We ran DFT-r2SCAN on TiNbCr₄ [F4̄3m] and found that its E_form is 0.09 eV/atom.